Task: estimate the r2SCAN+D3(BJ) result for the neutral Ag_Sc defect (8-fold site) in tetragonal Sc4PdAg3 (space group P4/mmm) (32-atom supercell, referenced to the pure elements).
Answer: defect formation energy 0.79 eV

Q: What does r2SCAN give for the (10-10) surface of hexagonal Ti3Co2Cu3 (space group P-62m) (film 5.6 angstroms in thickness)?
A: The N(E) within ~0.2 eV of EF is 1.056 states/eV per atom.

Task: estimate the HISS+SOC result for the (010) surface of orthorhombic Na2PtS2 (space group Immm) (film 13.2 angstroms in thickness).
Answer: calculated band gap 2.01 eV

Q: What does r2SCAN give for cubic CoMn (space group Pm-3m)?
A: The cell volume per atom is 11.5 Å3/atom.

Task: estimate the PBEsol result for the neutral Vac_Te defect (site 2 of 2) in monoclinic ScAgTe2 (space group P2/m) (32-atom supercell).
Answer: mean outward displacement of first-shell atoms from the defect site -0.362 angstrom and maximum displacement of a host atom from its unrelaxed position 1.440 angstrom

Task: estimate the SOGGA result for the Zn_Ga defect in tetragonal MgZrGa2 (space group P4/mmm) (1 in every 16 substituted) (remark: doubtful: it includes the strain energy of another functional's geometry).
Answer: substitution energy E_sub 0.26 eV

Task: estimate the PET-MAD-S 1.6+D3(BJ) (machine-learned potential) result for monoclinic HgZn2CdS4 (space group Pm).
Answer: E_f -0.78 eV per atom

Q: What does PBEsol give for the neutral Vac_Zn defect in tetragonal TaCu3Zn2 (space group P4/mmm) (24-atom supercell)?
A: The N(E) within ~0.4 eV of EF is 0.474 states/eV per atom.